4H-SiC (P63mc), C on Si's site next to Mg on Si's site, 4H polytype, charge 0, spin 1, on the hexagonal site of Si and the quasi-cubic site of Si, about C1 symmetry, nucleus: Si with 4 C at 1.82 to 1.89 Å, 1.86 Å from the atom with the most spin; DFT-HSE06 (remark: the ground state is unsure; the isotropic part lacks core polarization); ²⁹Si Fermi contact term 20.4 MHz; anisotropic ²⁹Si hyperfine constant b (A∥ = a + 2b) 0.36 MHz
Si2N2O (No. 36), Cr-for-Si substitution, charge +1, spin 1/2, about C1 symmetry, nucleus: Si with 1 O at 1.61 Å and 3 N at 1.70 to 1.77 Å, 3.0 Å from the atom with the most spin; DFT-HSE06 (remark: the isotropic part lacks core polarization); ²⁹Si Fermi contact term -24.7 MHz; anisotropic ²⁹Si hyperfine constant b (A∥ = a + 2b) -2.17 MHz
Si, substitutional Pt atom complexed with a substitutional In atom, charge 0, spin 1/2, about Cs symmetry, nucleus: Si with 4 Si at 2.35 to 2.36 Å, 3.76 Å from the atom with the most spin, mean of 2 alike; DD-PBE0 on HSE06 geometries (remark: the isotropic part lacks core polarization); ²⁹Si Fermi contact term -17.4 MHz; anisotropic ²⁹Si hyperfine constant b (A∥ = a + 2b) -3.64 MHz